Compound & Symmetry & Method & Formation energy from the elements [eV per atom] \\
\hline
orthorhombic Ti$_6$V$_6$Mn$_2$Cu & Fmmm, no. 69 & PET-OMat-S (machine-learned potential) & -0.07 \\